Simulation summary

| Formula | Space group | System | Theory | Remark | Result |
|---|---|---|---|---|---|
| ZrB2 | P6/mmm | Cd migration by the vacancy mechanism, on Zr's site, paired with a vacancy of Zr | r²SCAN | - | cadmium Bader net charge in the minimum-energy state 0.71 e; magnetic moment of Cd in the lowest-energy state 0 μB; defect relaxation volume in the ground state -1.5 Å3; shortest Cd-B distance in the lowest-energy state 2.47 angstrom; shortest Cd-Zr distance in the lowest-energy state 3.03 angstrom |
| a-InGaZnO4 obtained at a quenching rate of 270 K ps⁻¹ | - | O atom (bonded to 3 In and 1 Zn; 3.85 Å from the defect) at an O vacancy with one H 4.6 Å away (charge +1; as H on metal; the missing O was bonded to 1 In and 3 Zn; the metals nearest to the vacant site are Zn at 1.9 Å, Zn at 2.3 Å, In at 2.6 Å, Zn at 2.9 Å and Ga at 3.2 Å) | HSE06 on r2SCAN geometries | such values missed their lab check; a learned potential made the glass; includes a lasting rearrangement of the glass | nuclear quadrupole coupling constant C_Q of ¹⁷O 1.62 MHz |
| wet hydrolysis step breaking the Si–C bond of SiF3–CH2F, a low-k film cluster model with or without prior plasma exposure | - | 3 additional explicit water molecules, pure water, associative mechanism | LC-ωPBE-D3(BJ)/SMD//B3LYP-D4 | this method missed its lab check | largest free energy barrier at 25 °C measured from the reactants or any preceding minimum 128.2 kJ mol⁻¹; log₁₀(k_TST/s⁻¹) per bond (pure H₂O, 25 °C) -9.7 |
| reaction Hf(CH3)(Cp)* → Hf(CH3)* + (Cp)* on Si-terminated HfSi(210) (axes b < c < a) | - | - | harmonic transition-state theory on RPBE//rev-vdW-DF2 | the saddle has no imaginary mode on a rigid slab; the barrier may be too low, as DFT didn't follow the whole path; a much lower path may exist; DFT didn't follow the whole path | log10 of the rate constant of the forward reaction in s⁻¹ at 200 °C -13.6; log10 of the rate constant of the forward reaction in s⁻¹ at 300 °C -9.1; log10 of the rate constant of the forward reaction in s⁻¹ at 400 °C -5.9; log10 of the reverse reaction rate per site in s⁻¹ at unit coverages and 300 °C 4.5 |
| otherwise H-covered Si(001)-2×1 with rebonded SB steps | - | reaction Cl* + H* → HCl(g) (recombinative desorption) at the two atoms of the upper terrace's last dimer (Si-Cl and Ge-H), 4.73 nm² cell | r2SCAN+rVV10 | not checked against measurements | reaction energy ΔEr to the isolated products 2.64 eV; ΔEr to the adsorbed product state, prior to desorption 2.37 eV; desorption energy of the gaseous product 0.27 eV |
| NbN | P-6m2 | vacancy-mediated migration of Ti, substituting for Nb, as a complex with a vacant Nb site | PBEsol on r2SCAN geometries | not checked against measurements; activation energies built on it missed their lab check | migration energy in the (001) plane 2.99 eV; upper bound on the barrier to 3D long-range migration, Em 3.42 eV; E_saddle,max (solute hops) − E_min (solute–vacancy pair) 2.40 eV |
| reaction Mo(N(CH3)2)4* → Mo(CH3NCH2)(N(CH3)2)3* + H* on Si-terminated Mo5Si3(110) | - | - | optB88-vdW//rev-vdW-DF2 | this method puts whole depositions too far uphill | energy change of the surface reaction, each species adsorbed on its own -0.29 eV |
| amorphous In-Zn oxide (In:Zn = 1:3) | - | O atom (bonded to 1 In and 3 Zn; 3.10 Å from the defect) at an O vacancy (charge 0; the missing O was bonded to 1 In and 3 Zn; nearest metals In at 1.7 Å, Zn at 1.8 Å, Zn at 2.1 Å, Zn at 2.5 Å and In at 3.3 Å) | HSE06 on r2SCAN geometries | such values missed their lab check; a learned potential made the glass; it may ionize in a larger cell | nuclear quadrupole coupling constant C_Q of ¹⁷O -1.85 MHz |
| polar o-Hf0.5Zr0.5O2 co-doped on the cation sublattice with Al (12.5%) and W (6.25%) | - | stress-free, one Hf13Zr13Al4W2O64 SQS, homogeneous ferroelectric reversal, oxygen shifting across the cation planes via the Pbcm phase | r2SCAN+rVV10 | this method missed its lab check; real films switch at far lower fields | intrinsic Ec from the steepest slope of the path (forward) 15.6 MV/cm; intrinsic coercive field for backward switching, from the steepest slope of the energy path 15.5 MV/cm |
| [WOF(OH)4]²⁻ dissolved in water | - | octahedral, spin multiplicity 2 | ωB97M-V/SMD//B3LYP-D4 with no outer waters | - | W–F Wiberg bond index 0.37; Wiberg bond index (WBI) of the W–oxo bond 1.62; min. W–O(hydroxo) Wiberg bond order (WBO) 0.56; highest Wiberg bond index (WBI) between W and a hydroxide ligand 0.63 |
| TiSi | Pnma | La-for-Ti substitution (La_Ti), chemical potentials bounded by the elemental phases or spontaneous vacancy formation, competing compounds not considered | PBEsol on r2SCAN geometries | not checked against measurements | dissolution energy of La from bulk La (Ti-rich) 3.18 eV; dissolution energy of La from bulk La (Si-rich) 1.47 eV |
| Si dangling bond (backed by three C) with added S near the interface of nitrided SiO2 on the polar faces of 4H-SiC | - | interface 1, nitrided SiO2 against the Si face ((0001)) of 4H-SiC, 0.7 Å into the 4H-SiC | HSE | one site in one model; the site was built around H, so may be tight; a lower structure may be missing; the passivant also bonds to other atoms; not checked against measurements | E_bind of S (isolated-atom reference, positive = stable against loss of the atom), same charge +1 with and without the atom 2.32 eV; sulfur binding energy referenced to the isolated atom (εF = E_VBM of 4H-SiC, positive if favorable) 2.32 eV |
| V substituting for W in amorphous W36Si14N50 | - | averaged over the different sites | RPBE on r2SCAN geometries | not checked against measurements; a learned potential made the glass; some hops don't start from their lowest state; some hops differ from the host atom's; sites were chosen for an easy hop of the host's atom | Q − Q_self for the vacancy hop, with W as the self-diffusing atom (barrier difference less binding) -0.29 eV |
| gaseous MoF2Cl | - | name: chlorodifluoromolybdenum | binary-encounter-Bethe (BEB) theory on G0W0 levels//ωB97X-D3(BJ) | not checked against measurements | total EI cross section (10 eV) 0.0241 Å²; total EI cross section (12 eV) 0.311 Å²; total EI cross section (15 eV) 1.20 Å²; total EI cross section (20 eV) 3.41 Å²; total EI cross section (30 eV) 6.60 Å²; total EI cross section (50 eV) 9.39 Å² |
| O out-diffusion at the Ru(10-11) surface | - | subsurface (up to 2.15 Å deep) → surface, most stable site of each, for the weakest-bound O at 10.6 atoms/nm² (7/cell), others still adsorbed | rev-vdW-DF2 | not checked against measurements; a host atom moved far off its site | energy barrier for the entire pathway, neglecting zero-point vibrational energy 0.36 eV; change in the energy barrier on including zero-point energy -0.03 eV; rate prefactor ν at 300 °C 8e+12 s⁻¹ |
| polar o-HfO2 co-doped on the cation sublattice with Mg (6.25%) and Ta (12.5%) | - | fully relaxed at zero stress, one Hf26Ta4Mg2O64 special quasirandom structure, uniform switching path that exchanges the polar and spacer layers | r²SCAN | not checked against measurements | ΔEsw (switching barrier) 37.8 meV per formula unit; energy difference between the reversed and initial states at fixed dopant positions 1.5 meV per formula unit; Ps along c (ΔP/2) 50.5 μC/cm² |
| bond cleavage in AlCl3* yielding AlCl2* and Cl* on the Al/Sc-terminated (111) facet of Al3Sc decorated with Sc adatoms at 10.3 nm⁻² | - | slab area 1.16 × 10⁻¹⁴ cm² per cell | harmonic transition-state theory on r2SCAN+rVV10//rev-vdW-DF2 | the same calculation in rev-vdW-DF2 missed its lab check on clean surfaces' barriers; may include the slab's own magnetism; the program warned about an electronic state; an adsorbed state may be short-lived; it may split as it lands; the surface itself rearranges; may be too fast, as any rise to the separated fragments isn't counted | log10 of the rate constant of the forward reaction in s⁻¹ at 200 °C 10.6; log10 of the rate constant of the forward reaction in s⁻¹ at 300 °C 11.0; log10 of the rate constant of the forward reaction in s⁻¹ at 400 °C 11.3 |
| substitutional Mo on the Si sublattice at the Σ5 (310)/[001] STGB in fluorite CoSi2 | - | areal solute density 1/0.89 nm⁻² | RPBE | not checked against measurements; the solute relaxes over 1 Å off that site | min E_seg vs. substitutional solute in bulk CoSi2 (E_seg < 0: segregation favored) -0.75 eV |
| non-crystalline In-Ga oxide of metal composition In:Ga = 1:1 | - | Ga atom (bonded to 4 O; to 5 O without the defect; 3.95 Å from the defect) at interstitial H (charge -1; as a hydroxyl; nearest metals Ga at 2.3 Å, Ga at 2.6 Å, In at 2.6 Å, Ga at 2.7 Å and In at 2.7 Å) | r²SCAN | not checked against measurements; a learned potential made the glass; metals trap two of the electrons, and in HSE06 such forms are almost never as stable as charge +1; includes a lasting rearrangement of the glass; without the cell's charged background, about 0.2 eV higher per unit of positive charge; with the core hole its sign may differ | initial-state Ga 1s core-level binding energy shift relative to the Ga average in the defect-free film 0.14 eV; initial-state ΔBE(Ga 1s) vs. the same atom without the defect 0.39 eV |
| amorphous indium gallium zinc oxide with an atomic ratio of In:Ga:Zn = 1:2:1 | - | O atom (bonded to 1 In, 1 Ga and 2 Zn; to 1 In, 1 Ga and 1 Zn without the defect; 3.64 Å from the defect) at an O vacancy (charge 0; the missing O was bonded to 2 In, 1 Ga and 1 Zn; nearest metals Zn at 1.7 Å, In at 2.1 Å, In at 2.1 Å, Ga at 2.5 Å and In at 3.3 Å) | HSE06 on r2SCAN geometries | such values missed their lab check; a learned potential made the glass | nuclear quadrupole coupling constant C_Q of ¹⁷O 1.99 MHz |
| bilayer with SnS2 below and SnSSe above, AbC AcB stacking, SnSSe layered S-Sn-Se from the bottom | - | site order bottom to top, uppercase = anion, coherently strained layers | optB86b-vdW | not checked against measurements | valence band edge referenced to the upper vacuum level -5.995 eV; conduction band edge Ec relative to the vacuum level on the upper side -5.282 eV |
| diamond cubic Si | Fd-3m | Au on Si's site next to interstitial Mn, charge -1, spin 5/2, about C3v symmetry, nucleus: Mn with 9 Si at 2.50 to 2.76 Å and 1 Au at 2.52 Å, part of the defect and with the most spin | HSE | sensitive to the k-mesh | N↑ − N↓ in the atom's Voronoi cell 4.169 electrons; s-orbital spin population in the atom's PAW sphere 0.041 electrons; p-projected spin magnetization within the atom's PAW sphere 0.035 electrons; d-orbital spin population in the atom's PAW sphere 3.964 electrons |
| α-In2Se3-type monolayer In2SeTe2 (Se-In-Te-In-Te, bottom to top) | - | AbCaB structure with sixfold metals and centred central anion on the polar form's lattice, measured from the polar form whose fourfold metal lies below | GGA-PBEsol | not checked against measurements; rough, as the gap is nearly or fully closed; the gap closes away from the polar form, so it's sensitive to the k-mesh | ΔE_tot w.r.t. the polar polymorph 27.13 meV per 5-atom cell |
| bulk MnCl2 | R-3m | etch reaction MnCl2(s) + 2 HI(g) → MnI2(g) + 2 HCl(g) | rev-vdW-DF2//r2SCAN+rVV10 | only r2SCAN+rVV10 has a lab check's verdict | overall ΔE per removed atom 1.72 eV |